Relaxed structures from a DFT study of Co substituting for Al at the Σ11 (113)[1-10] symmetric tilt grain boundary in L12 Al3Sc

They can include metastable forms and reference structures, such as a clean host or a free molecule. Learned potentials proposed many of the starting structures, and made any amorphous part.

A periodic cell (Al131CoSc44, net moment 1.7 μB), relaxed in r2SCAN with the first 24 atoms held:
176
Lattice="11.5587 0 0 -2.8897 9.5839 0 0 0 27.6791" pbc="T T T"
Al 4.335 4.705 0
Al 10.114 4.705 0
Sc 1.445 4.833 0
Sc 7.224 4.833 0
Al 0.033 9.565 0
Al 2.856 9.565 0
Al 5.812 9.565 0
Al 8.636 9.565 0
Al -0.01 2.573 1.354
Al 2.9 2.573 1.354
Al 5.769 2.573 1.354
Al 8.679 2.573 1.354
Al 1.445 7.404 1.386
Al 7.224 7.404 1.386
Sc -1.445 7.397 1.471
Sc 4.335 7.397 1.471
Sc -1.445 7.397 26.208
Sc 4.335 7.397 26.208
Al -0.01 2.573 26.325
Al 2.9 2.573 26.325
Al 5.769 2.573 26.325
Al 8.679 2.573 26.325
Al 1.445 7.404 26.293
Al 7.224 7.404 26.293
Sc 4.333 0.412 2.617
Sc 10.114 0.411 2.619
Al 1.445 0.465 2.562
Al 7.224 0.465 2.561
Al 0.009 5.189 2.557
Al 2.883 5.191 2.558
Al 5.787 5.19 2.559
Al 8.663 5.191 2.557
Sc 1.447 3.046 3.838
Al 4.336 3.049 3.815
Sc 7.227 3.046 3.837
Al 10.116 3.048 3.813
Al 0.003 7.843 3.856
Al 2.888 7.844 3.857
Al 5.782 7.842 3.857
Al 8.667 7.843 3.858
Sc -1.443 5.658 5.046
Al 0.004 0.873 5.075
Al 2.888 0.874 5.075
Al 5.782 0.875 5.071
Al 8.667 0.873 5.074
Al 1.446 5.666 5.055
Sc 4.335 5.66 5.052
Al 7.225 5.665 5.062
Al 0.001 3.49 6.311
Al 2.894 3.491 6.313
Al 5.779 3.492 6.31
Al 8.671 3.492 6.309
Al -1.443 8.272 6.322
Sc 1.447 8.278 6.314
Al 4.334 8.276 6.317
Sc 7.223 8.278 6.318
Sc 1.449 1.306 7.545
Al 4.338 1.316 7.529
Sc 7.226 1.306 7.538
Al 10.115 1.313 7.536
Al -0.002 6.093 7.537
Al 8.67 6.093 7.544
Al 2.895 6.097 7.551
Al 5.775 6.094 7.553
Al 1.451 3.92 8.804
Sc 4.335 3.931 8.811
Al 7.223 3.924 8.793
Sc 10.116 3.931 8.807
Al 0.011 8.715 8.787
Al 2.89 8.712 8.78
Al 5.775 8.705 8.788
Al 8.667 8.711 8.787
Al 0.001 1.739 9.993
Al 2.893 1.742 9.998
Al 5.78 1.737 9.99
Al 8.671 1.744 9.992
Sc 1.437 6.537 9.99
Sc 7.218 6.539 10.018
Al -1.442 6.54 10.053
Al 4.285 6.546 10.149
Sc -1.435 9.174 11.235
Sc 4.339 9.185 11.23
Al 0.012 4.404 11.29
Al 5.792 4.389 11.284
Al 8.659 4.399 11.29
Al 2.89 4.462 11.332
Al 7.22 9.113 11.301
Al 1.498 9.052 11.354
Al 1.458 2.191 12.443
Sc 4.339 2.188 12.365
Sc 10.123 2.197 12.375
Co 2.897 6.974 12.401
Al 7.228 2.185 12.451
Al 0.097 7.013 12.505
Al 5.662 7.017 12.506
Al 8.673 7.014 12.492
Al 0.034 0.024 13.843
Al 2.84 0.02 13.835
Al 8.64 0.026 13.835
Sc 1.43 4.743 13.847
Sc 7.213 4.766 13.833
Al -1.449 4.89 13.837
Al 4.287 4.96 13.757
Al 2.917 9.555 13.788
Al 2.88 7.046 14.997
Al 1.433 2.179 15.216
Al 7.212 2.18 15.205
Al -0.027 7.007 15.19
Al 5.788 7.019 15.191
Al 8.675 7.016 15.193
Sc 4.324 2.199 15.284
Sc 10.105 2.198 15.309
Al 0.006 4.397 16.389
Al 2.884 4.414 16.364
Al 5.777 4.403 16.373
Al 8.654 4.401 16.387
Al 1.444 9.118 16.361
Al 7.221 9.126 16.395
Sc 4.326 9.175 16.436
Sc -1.449 9.179 16.455
Al -1.445 6.54 17.643
Sc 1.45 6.546 17.646
Al 4.327 6.543 17.599
Al -0.003 1.746 17.686
Al 5.775 1.745 17.674
Al 8.659 1.744 17.683
Al 2.886 1.75 17.674
Sc 7.223 6.54 17.673
Al 1.443 3.929 18.878
Sc 4.33 3.935 18.863
Al 7.218 3.922 18.881
Sc 10.11 3.929 18.872
Al 0.004 8.713 18.895
Al 2.885 8.713 18.887
Al 5.775 8.711 18.896
Al 8.663 8.715 18.902
Sc 1.444 1.309 20.134
Al 4.332 1.317 20.14
Sc 7.22 1.308 20.136
Al 10.111 1.316 20.146
Al -0.001 6.096 20.132
Al 2.887 6.097 20.129
Al 5.771 6.097 20.132
Al 8.668 6.094 20.14
Al -0.002 3.494 21.366
Al 2.889 3.494 21.365
Al 5.775 3.494 21.365
Al 8.668 3.492 21.369
Al -1.446 8.273 21.359
Sc 1.444 8.281 21.362
Al 4.332 8.273 21.357
Sc 7.221 8.279 21.366
Al 0.002 0.875 22.604
Al 2.886 0.876 22.603
Al 5.78 0.875 22.603
Al 8.665 0.875 22.605
Sc -1.446 5.66 22.633
Al 1.443 5.666 22.62
Sc 4.332 5.66 22.63
Al 7.222 5.666 22.622
Sc 1.444 3.048 23.839
Sc 7.222 3.047 23.84
Al 0.001 7.844 23.821
Al 2.886 7.843 23.822
Al 5.78 7.843 23.822
Al 8.667 7.843 23.823
Al 4.333 3.05 23.864
Al 10.113 3.049 23.865
Sc 4.335 0.412 25.059
Sc 10.114 0.411 25.06
Al 1.444 0.466 25.118
Al 7.223 0.466 25.119
Al 0.008 5.189 25.121
Al 2.88 5.191 25.121
Al 5.786 5.189 25.121
Al 8.659 5.191 25.122

A periodic cell (Al131CoSc44, net moment 1.1 μB), relaxed in r2SCAN with the first 24 atoms held:
176
Lattice="11.5587 0 0 -2.8897 9.5839 0 0 0 27.6791" pbc="T T T"
Al 4.335 4.705 0
Al 10.114 4.705 0
Sc 1.445 4.833 0
Sc 7.224 4.833 0
Al 0.033 9.565 0
Al 2.856 9.565 0
Al 5.812 9.565 0
Al 8.636 9.565 0
Al -0.01 2.573 1.354
Al 2.9 2.573 1.354
Al 5.769 2.573 1.354
Al 8.679 2.573 1.354
Al 1.445 7.404 1.386
Al 7.224 7.404 1.386
Sc -1.445 7.397 1.471
Sc 4.335 7.397 1.471
Sc -1.445 7.397 26.208
Sc 4.335 7.397 26.208
Al -0.01 2.573 26.325
Al 2.9 2.573 26.325
Al 5.769 2.573 26.325
Al 8.679 2.573 26.325
Al 1.445 7.404 26.293
Al 7.224 7.404 26.293
Sc 4.333 0.412 2.618
Sc 10.112 0.412 2.618
Al 1.444 0.466 2.56
Al 7.223 0.466 2.561
Al 0.008 5.19 2.556
Al 2.881 5.19 2.555
Al 5.787 5.189 2.555
Al 8.661 5.19 2.555
Sc 1.444 3.047 3.837
Al 4.333 3.049 3.813
Sc 7.223 3.047 3.837
Al 10.113 3.049 3.813
Al 0.001 7.844 3.855
Al 2.886 7.844 3.856
Al 5.78 7.844 3.855
Al 8.665 7.845 3.855
Sc -1.447 5.66 5.042
Sc 4.333 5.659 5.045
Al 0.001 0.875 5.073
Al 2.884 0.875 5.074
Al 5.78 0.875 5.073
Al 8.663 0.875 5.074
Al 1.442 5.666 5.055
Al 7.223 5.665 5.054
Al -0.003 3.493 6.311
Al 2.888 3.492 6.31
Al 5.775 3.492 6.31
Al 8.667 3.493 6.312
Al -1.447 8.273 6.319
Sc 1.442 8.28 6.311
Al 4.332 8.275 6.319
Sc 7.222 8.279 6.31
Sc 1.443 1.31 7.544
Al 4.33 1.316 7.536
Sc 7.218 1.31 7.544
Al 10.11 1.315 7.532
Al -0.007 6.096 7.541
Al 2.886 6.093 7.541
Al 5.775 6.092 7.541
Al 8.668 6.094 7.54
Al 1.445 3.922 8.803
Sc 4.33 3.93 8.807
Al 7.212 3.921 8.804
Sc 10.108 3.929 8.811
Al 0.001 8.712 8.779
Al 2.881 8.716 8.779
Al 5.781 8.713 8.775
Al 8.662 8.71 8.778
Al -0.006 1.738 9.995
Al 2.882 1.749 10.008
Al 8.662 1.74 9.993
Al 5.773 1.751 10.009
Al -1.45 6.534 10.039
Sc 1.445 6.54 10.01
Al 4.331 6.544 10.021
Sc 7.214 6.533 10.008
Sc -1.45 9.166 11.226
Sc 4.331 9.175 11.221
Al 0.013 4.392 11.294
Al 2.922 4.417 11.35
Al 8.64 4.392 11.295
Al 1.449 9.112 11.303
Al 7.213 9.103 11.3
Al 5.715 4.427 11.377
Sc 4.316 2.188 12.404
Sc 10.099 2.184 12.372
Al 1.431 2.178 12.452
Al 7.208 2.18 12.46
Al 0.004 7.005 12.491
Al 2.96 6.95 12.509
Al 5.725 6.969 12.5
Al 8.663 7.003 12.489
Al 0.033 0.01 13.837
Al 2.847 0.007 13.838
Sc 1.466 4.754 13.834
Sc 7.207 4.755 13.843
Al -1.444 4.874 13.838
Co 4.338 5.018 13.838
Al 2.932 9.579 13.839
Al 5.741 9.581 13.838
Al 1.458 2.18 15.218
Al 7.234 2.176 15.22
Al 0.006 7.005 15.186
Al 2.948 6.965 15.177
Al 5.711 6.954 15.168
Al 8.667 7.004 15.186
Sc 4.349 2.189 15.273
Sc 10.123 2.183 15.305
Al 2.948 4.424 16.306
Al 5.742 4.42 16.32
Al 0.03 4.391 16.381
Al 8.654 4.393 16.384
Al 1.455 9.113 16.374
Al 7.219 9.1 16.373
Sc -1.444 9.168 16.449
Sc 4.34 9.173 16.458
Al -1.441 6.535 17.637
Al 0.006 1.738 17.682
Al 2.894 1.749 17.667
Al 8.675 1.738 17.684
Al 5.785 1.751 17.671
Sc 1.454 6.537 17.667
Al 4.338 6.543 17.656
Sc 7.224 6.535 17.669
Al 1.456 3.921 18.871
Sc 4.338 3.93 18.87
Al 7.223 3.923 18.875
Sc 10.119 3.928 18.866
Al 0.006 8.713 18.896
Al 2.887 8.715 18.9
Al 5.787 8.711 18.902
Al 8.669 8.709 18.899
Sc 1.451 1.31 20.132
Al 4.337 1.316 20.142
Sc 7.225 1.311 20.134
Al 10.118 1.316 20.146
Al 0 6.095 20.136
Al 2.893 6.092 20.136
Al 5.782 6.091 20.137
Al 8.675 6.094 20.137
Al 0.003 3.493 21.365
Al 2.893 3.493 21.367
Al 5.78 3.492 21.368
Al 8.672 3.494 21.367
Al -1.442 8.273 21.358
Sc 1.446 8.279 21.367
Al 4.336 8.274 21.359
Sc 7.227 8.279 21.368
Al 0.006 0.875 22.605
Al 2.889 0.876 22.605
Al 5.784 0.875 22.605
Al 8.668 0.875 22.605
Sc -1.443 5.66 22.635
Al 1.446 5.665 22.624
Sc 4.336 5.659 22.634
Al 7.227 5.665 22.624
Sc 1.446 3.048 23.841
Sc 7.226 3.047 23.841
Al 0.003 7.845 23.823
Al 2.889 7.843 23.823
Al 5.782 7.844 23.823
Al 8.669 7.845 23.823
Al 4.336 3.048 23.865
Al 10.115 3.048 23.865
Sc 4.336 0.411 25.06
Sc 10.115 0.411 25.061
Al 1.446 0.466 25.119
Al 7.225 0.466 25.119
Al 0.009 5.189 25.122
Al 2.88 5.191 25.123
Al 5.788 5.188 25.123
Al 8.661 5.191 25.123

A periodic cell (Al131CoSc44, net moment 1.9 μB), relaxed in r2SCAN with the first 24 atoms held:
176
Lattice="11.5587 0 0 -2.8897 9.5839 0 0 0 27.6791" pbc="T T T"
Al 4.335 4.705 0
Al 10.114 4.705 0
Sc 1.445 4.833 0
Sc 7.224 4.833 0
Al 0.033 9.565 0
Al 2.856 9.565 0
Al 5.812 9.565 0
Al 8.636 9.565 0
Al -0.01 2.573 1.354
Al 2.9 2.573 1.354
Al 5.769 2.573 1.354
Al 8.679 2.573 1.354
Al 1.445 7.404 1.386
Al 7.224 7.404 1.386
Sc -1.445 7.397 1.471
Sc 4.335 7.397 1.471
Sc -1.445 7.397 26.208
Sc 4.335 7.397 26.208
Al -0.01 2.573 26.325
Al 2.9 2.573 26.325
Al 5.769 2.573 26.325
Al 8.679 2.573 26.325
Al 1.445 7.404 26.293
Al 7.224 7.404 26.293
Sc 4.333 0.412 2.617
Sc 10.114 0.411 2.617
Al 1.445 0.464 2.563
Al 7.224 0.465 2.563
Al 0.01 5.191 2.558
Al 2.882 5.192 2.557
Al 5.787 5.191 2.558
Al 8.66 5.192 2.559
Sc 1.447 3.047 3.839
Sc 7.223 3.049 3.839
Al 10.115 3.049 3.812
Al 4.335 3.05 3.814
Al 0.004 7.842 3.856
Al 2.887 7.842 3.856
Al 5.783 7.84 3.856
Al 8.665 7.842 3.856
Sc -1.444 5.658 5.047
Sc 4.337 5.661 5.049
Al 0.002 0.87 5.071
Al 2.889 0.871 5.073
Al 5.781 0.873 5.073
Al 8.667 0.872 5.072
Al 1.451 5.665 5.064
Al 7.219 5.665 5.066
Al -0.003 3.484 6.306
Al 2.894 3.495 6.312
Al 5.777 3.498 6.316
Al 8.672 3.486 6.306
Al -1.444 8.27 6.315
Sc 1.453 8.274 6.315
Al 4.335 8.278 6.304
Sc 7.217 8.272 6.314
Sc 1.447 1.302 7.535
Al 4.341 1.301 7.532
Sc 7.224 1.301 7.536
Al 10.11 1.301 7.532
Al 0.005 6.09 7.536
Al 8.66 6.09 7.539
Al 2.932 6.109 7.598
Al 5.719 6.12 7.625
Al 1.446 3.919 8.785
Sc 4.331 3.915 8.797
Al 7.218 3.925 8.788
Sc 10.112 3.925 8.796
Al 2.944 8.64 8.8
Al 0.014 8.711 8.772
Al 5.744 8.657 8.797
Al 8.662 8.711 8.773
Al 0.005 1.741 9.982
Al 2.888 1.747 9.987
Al 5.783 1.738 9.981
Al 8.673 1.735 9.979
Al -1.443 6.538 10.029
Sc 1.43 6.533 9.996
Co 4.319 6.545 10.05
Sc 7.242 6.544 10.005
Al 2.923 4.444 11.25
Sc -1.437 9.176 11.221
Sc 4.345 9.192 11.225
Al 0.017 4.397 11.278
Al 8.655 4.399 11.278
Al 5.736 4.462 11.251
Al 1.459 9.119 11.277
Al 7.228 9.125 11.275
Al 1.455 2.196 12.435
Sc 4.341 2.2 12.363
Al 7.226 2.201 12.433
Sc 10.118 2.198 12.363
Al 2.951 6.982 12.381
Al 5.75 7 12.413
Al 0.017 7.018 12.479
Al 8.669 7.018 12.479
Al 0.04 0.026 13.832
Al 2.855 0.023 13.831
Al 5.816 0.017 13.818
Al 8.636 0.022 13.819
Sc 1.452 4.76 13.825
Sc 7.222 4.761 13.825
Al -1.443 4.884 13.833
Al 4.336 4.877 13.849
Al 2.898 7.018 15.146
Al 1.441 2.183 15.209
Al 7.22 2.183 15.208
Al -0.009 7.014 15.18
Al 5.768 7.018 15.154
Al 8.681 7.015 15.18
Sc 4.332 2.185 15.304
Sc 10.108 2.191 15.302
Al 0.011 4.398 16.379
Al 2.883 4.402 16.378
Al 5.785 4.4 16.378
Al 8.658 4.4 16.382
Al 1.445 9.118 16.381
Al 7.223 9.12 16.38
Sc -1.445 9.177 16.45
Sc 4.332 9.175 16.439
Al -1.445 6.54 17.64
Al 4.333 6.54 17.626
Al 0 1.745 17.682
Al 2.886 1.745 17.683
Al 5.781 1.744 17.681
Al 8.664 1.743 17.681
Sc 1.446 6.541 17.663
Sc 7.223 6.541 17.661
Al 1.444 3.925 18.882
Sc 4.334 3.93 18.869
Al 7.223 3.925 18.882
Sc 10.113 3.929 18.87
Al 0.002 8.712 18.9
Al 2.887 8.713 18.896
Al 5.78 8.713 18.896
Al 8.665 8.713 18.899
Sc 1.444 1.309 20.137
Al 4.334 1.316 20.146
Sc 7.223 1.309 20.136
Al 10.113 1.316 20.145
Al -0.002 6.095 20.136
Al 2.891 6.096 20.134
Al 5.776 6.096 20.133
Al 8.67 6.096 20.136
Al -0.002 3.494 21.368
Al 2.89 3.494 21.369
Al 5.778 3.494 21.368
Al 8.669 3.494 21.368
Al -1.446 8.273 21.359
Sc 1.445 8.279 21.367
Al 4.334 8.273 21.358
Sc 7.223 8.28 21.367
Al 0.003 0.875 22.605
Al 2.887 0.876 22.605
Al 5.782 0.875 22.605
Al 8.666 0.875 22.605
Sc -1.445 5.66 22.633
Al 1.444 5.666 22.623
Sc 4.334 5.661 22.633
Al 7.224 5.666 22.624
Sc 1.444 3.048 23.841
Sc 7.223 3.048 23.841
Al 0.002 7.844 23.823
Al 2.887 7.843 23.823
Al 5.781 7.844 23.823
Al 8.667 7.843 23.823
Al 4.334 3.049 23.866
Al 10.113 3.049 23.866
Sc 4.335 0.412 25.061
Sc 10.114 0.412 25.061
Al 1.445 0.467 25.121
Al 7.224 0.466 25.119
Al 0.008 5.189 25.122
Al 2.88 5.19 25.123
Al 5.787 5.189 25.123
Al 8.66 5.191 25.123

A periodic cell (Al131CoSc44, net moment 1.6 μB), relaxed in r2SCAN with the first 24 atoms held:
176
Lattice="11.5587 0 0 -2.8897 9.5839 0 0 0 27.6791" pbc="T T T"
Al 4.335 4.705 0
Al 10.114 4.705 0
Sc 1.445 4.833 0
Sc 7.224 4.833 0
Al 0.033 9.565 0
Al 2.856 9.565 0
Al 5.812 9.565 0
Al 8.636 9.565 0
Al -0.01 2.573 1.354
Al 2.9 2.573 1.354
Al 5.769 2.573 1.354
Al 8.679 2.573 1.354
Al 1.445 7.404 1.386
Al 7.224 7.404 1.386
Sc -1.445 7.397 1.471
Sc 4.335 7.397 1.471
Sc -1.445 7.397 26.208
Sc 4.335 7.397 26.208
Al -0.01 2.573 26.325
Al 2.9 2.573 26.325
Al 5.769 2.573 26.325
Al 8.679 2.573 26.325
Al 1.445 7.404 26.293
Al 7.224 7.404 26.293
Sc 4.332 0.413 2.623
Sc 10.112 0.411 2.615
Al 1.445 0.465 2.566
Al 7.222 0.466 2.562
Al 0.008 5.189 2.558
Al 2.881 5.191 2.559
Al 5.786 5.19 2.557
Al 8.661 5.189 2.556
Sc 1.446 3.046 3.843
Sc 7.222 3.048 3.842
Al 10.112 3.047 3.813
Al 4.333 3.052 3.812
Al 0.001 7.843 3.857
Al 2.885 7.846 3.857
Al 5.779 7.844 3.854
Al 8.665 7.843 3.853
Sc -1.45 5.657 5.046
Sc 4.332 5.661 5.049
Al 7.221 5.667 5.05
Al 0.001 0.872 5.071
Al 2.89 0.878 5.083
Al 5.777 0.879 5.082
Al 8.665 0.873 5.069
Al 1.442 5.668 5.058
Al -0.005 3.491 6.31
Al 2.895 3.491 6.319
Al 5.772 3.49 6.321
Al 8.661 3.492 6.316
Al -1.447 8.274 6.316
Sc 1.442 8.291 6.315
Al 4.328 8.276 6.322
Sc 7.22 8.276 6.309
Sc 1.443 1.311 7.536
Sc 7.231 1.304 7.527
Al 10.107 1.313 7.533
Al -0.007 6.1 7.536
Al 2.884 6.112 7.539
Al 5.78 6.087 7.538
Al 8.662 6.088 7.54
Al 4.375 1.326 7.637
Al 1.439 3.924 8.792
Sc 10.102 3.928 8.799
Sc 4.318 3.951 8.804
Al -0.013 8.713 8.761
Al 5.777 8.717 8.77
Al 8.665 8.715 8.768
Al 2.873 8.791 8.802
Al 7.172 3.847 8.854
Al 2.944 1.745 9.979
Al -0.004 1.751 9.984
Co 5.767 1.752 9.985
Al 8.595 1.75 9.983
Al -1.449 6.547 10.025
Sc 7.22 6.54 9.997
Sc 1.438 6.559 9.998
Al 4.326 6.552 10.025
Al 5.79 4.356 11.24
Sc -1.445 9.187 11.213
Al 1.482 9.212 11.193
Sc 4.337 9.174 11.213
Al -0.002 4.409 11.28
Al 2.872 4.413 11.274
Al 8.668 4.418 11.281
Al 7.218 9.132 11.27
Al 7.173 2.195 12.315
Al 1.437 2.197 12.43
Sc 4.329 2.215 12.358
Sc 10.092 2.2 12.363
Al 0 7.041 12.47
Al 2.878 7.045 12.477
Al 5.772 7.01 12.471
Al 8.675 7.024 12.476
Al 0.035 0.028 13.829
Al 2.86 0.024 13.816
Al 5.814 0.024 13.821
Al 8.63 0.028 13.819
Sc 1.447 4.769 13.827
Sc 7.224 4.756 13.817
Al -1.444 4.893 13.823
Al 4.337 4.899 13.822
Al 7.235 2.168 15.148
Al 1.454 2.186 15.204
Al -0.006 7.023 15.177
Al 2.903 7.018 15.184
Al 5.774 7.019 15.177
Al 8.679 7.017 15.18
Sc 4.341 2.191 15.297
Sc 10.125 2.194 15.302
Al 0.015 4.401 16.381
Al 2.887 4.401 16.38
Al 5.796 4.395 16.375
Al 8.662 4.397 16.376
Al 1.45 9.125 16.385
Al 7.228 9.124 16.386
Sc -1.441 9.18 16.445
Sc 4.339 9.179 16.444
Al -1.442 6.54 17.636
Al 4.339 6.54 17.635
Al 0.009 1.747 17.683
Al 2.892 1.746 17.679
Al 5.79 1.748 17.674
Al 8.668 1.746 17.675
Sc 1.448 6.543 17.664
Sc 7.228 6.541 17.664
Al 1.449 3.924 18.88
Sc 4.34 3.929 18.868
Al 7.228 3.925 18.88
Sc 10.117 3.929 18.868
Al 0.005 8.714 18.898
Al 2.89 8.715 18.898
Al 5.785 8.713 18.898
Al 8.669 8.714 18.898
Sc 1.449 1.309 20.136
Al 4.339 1.316 20.142
Sc 7.228 1.31 20.134
Al 10.117 1.316 20.142
Al 0.001 6.096 20.134
Al 2.894 6.096 20.135
Al 5.781 6.096 20.135
Al 8.674 6.096 20.135
Al 0.001 3.493 21.366
Al 2.895 3.493 21.367
Al 5.78 3.493 21.366
Al 8.674 3.493 21.367
Al -1.443 8.273 21.359
Sc 1.446 8.28 21.366
Al 4.337 8.274 21.358
Sc 7.226 8.279 21.367
Al 0.005 0.875 22.605
Al 2.889 0.875 22.605
Al 5.785 0.875 22.604
Al 8.668 0.875 22.605
Sc -1.443 5.661 22.632
Al 1.447 5.666 22.623
Sc 4.337 5.66 22.632
Al 7.226 5.666 22.623
Sc 1.446 3.048 23.839
Sc 7.225 3.048 23.84
Al 0.004 7.844 23.823
Al 2.889 7.843 23.822
Al 5.783 7.844 23.823
Al 8.668 7.843 23.823
Al 4.335 3.049 23.865
Al 10.115 3.049 23.865
Sc 4.336 0.411 25.06
Sc 10.115 0.411 25.06
Al 1.446 0.466 25.119
Al 7.225 0.466 25.119
Al 0.009 5.189 25.122
Al 2.882 5.191 25.122
Al 5.788 5.189 25.122
Al 8.661 5.19 25.122

A periodic cell (Al131CoSc44, net moment 1.9 μB), relaxed in r2SCAN with the first 24 atoms held:
176
Lattice="11.5587 0 0 -2.8897 9.5839 0 0 0 27.6791" pbc="T T T"
Al 4.335 4.705 0
Al 10.114 4.705 0
Sc 1.445 4.833 0
Sc 7.224 4.833 0
Al 0.033 9.565 0
Al 2.856 9.565 0
Al 5.812 9.565 0
Al 8.636 9.565 0
Al -0.01 2.573 1.354
Al 2.9 2.573 1.354
Al 5.769 2.573 1.354
Al 8.679 2.573 1.354
Al 1.445 7.404 1.386
Al 7.224 7.404 1.386
Sc -1.445 7.397 1.471
Sc 4.335 7.397 1.471
Sc -1.445 7.397 26.208
Sc 4.335 7.397 26.208
Al -0.01 2.573 26.325
Al 2.9 2.573 26.325
Al 5.769 2.573 26.325
Al 8.679 2.573 26.325
Al 1.445 7.404 26.293
Al 7.224 7.404 26.293
Sc 4.334 0.412 2.617
Sc 10.113 0.412 2.616
Al 1.445 0.466 2.561
Al 7.224 0.467 2.562
Al 0.007 5.191 2.557
Al 2.882 5.192 2.556
Al 5.786 5.19 2.556
Al 8.662 5.191 2.556
Sc 1.445 3.05 3.837
Sc 7.224 3.049 3.84
Al 10.113 3.049 3.815
Al 4.334 3.051 3.812
Al 0.002 7.845 3.857
Al 2.886 7.846 3.857
Al 5.78 7.846 3.854
Al 8.665 7.845 3.854
Sc -1.447 5.66 5.046
Sc 4.333 5.662 5.045
Al 0.001 0.877 5.069
Al 2.885 0.876 5.073
Al 5.782 0.876 5.074
Al 8.664 0.877 5.072
Al 1.443 5.669 5.057
Al 7.222 5.669 5.05
Al -0.005 3.493 6.309
Al 2.887 3.496 6.308
Al 5.779 3.496 6.314
Al 8.665 3.494 6.317
Al -1.446 8.278 6.316
Sc 1.446 8.285 6.318
Al 4.333 8.278 6.314
Sc 7.221 8.28 6.31
Sc 1.443 1.314 7.538
Al 4.335 1.319 7.544
Sc 7.22 1.311 7.545
Al 10.109 1.319 7.528
Al -0.007 6.1 7.542
Al 2.894 6.103 7.546
Al 5.773 6.095 7.536
Al 8.666 6.094 7.539
Al 1.443 3.929 8.798
Sc 4.329 3.935 8.786
Sc 10.104 3.933 8.807
Al -0.005 8.719 8.775
Al 2.89 8.72 8.786
Al 5.772 8.711 8.775
Al 8.664 8.72 8.772
Al 7.189 3.928 8.854
Al -0.005 1.748 9.989
Al 8.673 1.733 9.985
Al 2.888 1.759 9.994
Al 5.796 1.829 10.028
Al -1.456 6.535 10.041
Sc 1.441 6.551 10.009
Sc 7.222 6.551 9.985
Al 4.358 6.487 10.07
Sc -1.451 9.18 11.223
Sc 4.335 9.174 11.223
Al 0.003 4.403 11.281
Al 2.96 4.421 11.287
Co 5.778 4.404 11.277
Al 8.552 4.384 11.275
Al 1.447 9.148 11.274
Al 7.211 9.109 11.296
Al 1.445 2.201 12.436
Sc 4.343 2.222 12.389
Al 7.194 2.244 12.391
Sc 10.102 2.197 12.368
Al 5.758 6.893 12.42
Al -0.007 7.022 12.482
Al 2.88 7.034 12.484
Al 8.662 7.006 12.478
Al 0.034 0.026 13.836
Al 2.853 0.024 13.83
Al 5.822 0.022 13.828
Al 8.63 0.018 13.823
Sc 7.217 4.743 13.842
Sc 1.442 4.763 13.827
Al -1.453 4.885 13.826
Al 4.355 4.879 13.774
Al 1.447 2.182 15.21
Al 7.23 2.167 15.191
Al -0.012 7.009 15.185
Al 2.906 7.006 15.181
Al 5.771 7.013 15.159
Al 8.677 7.006 15.185
Sc 4.34 2.184 15.306
Sc 10.115 2.191 15.304
Al 0.011 4.394 16.384
Al 2.885 4.393 16.377
Al 5.788 4.395 16.378
Al 8.66 4.394 16.385
Al 1.447 9.116 16.387
Al 7.225 9.115 16.379
Sc -1.444 9.173 16.447
Sc 4.338 9.171 16.443
Al -1.444 6.536 17.642
Al 4.34 6.536 17.634
Al 0.005 1.742 17.684
Al 2.889 1.739 17.684
Al 5.788 1.741 17.682
Al 8.667 1.74 17.682
Sc 1.448 6.536 17.663
Sc 7.225 6.536 17.667
Al 1.447 3.919 18.88
Sc 4.337 3.925 18.869
Al 7.226 3.92 18.883
Sc 10.116 3.924 18.873
Al 0.004 8.708 18.9
Al 2.889 8.709 18.898
Al 5.784 8.709 18.898
Al 8.667 8.71 18.899
Sc 1.447 1.305 20.138
Al 4.337 1.312 20.144
Sc 7.227 1.305 20.137
Al 10.116 1.312 20.146
Al 0 6.092 20.136
Al 2.893 6.092 20.135
Al 5.779 6.092 20.136
Al 8.672 6.092 20.138
Al 0 3.49 21.368
Al 2.893 3.49 21.368
Al 5.78 3.49 21.368
Al 8.672 3.49 21.37
Al -1.443 8.27 21.36
Sc 1.446 8.276 21.367
Al 4.336 8.27 21.359
Sc 7.225 8.276 21.367
Al 0.005 0.873 22.606
Al 2.889 0.873 22.606
Al 5.784 0.872 22.606
Al 8.668 0.873 22.606
Sc -1.443 5.659 22.634
Al 1.446 5.664 22.624
Sc 4.335 5.658 22.632
Al 7.225 5.663 22.625
Sc 1.446 3.046 23.84
Sc 7.225 3.045 23.841
Al 0.003 7.843 23.823
Al 2.888 7.842 23.823
Al 5.782 7.843 23.823
Al 8.668 7.842 23.823
Al 4.335 3.047 23.865
Al 10.114 3.048 23.866
Sc 4.336 0.411 25.061
Sc 10.115 0.411 25.061
Al 1.446 0.466 25.119
Al 7.225 0.465 25.119
Al 0.009 5.189 25.123
Al 2.881 5.19 25.123
Al 5.788 5.188 25.122
Al 8.66 5.19 25.123
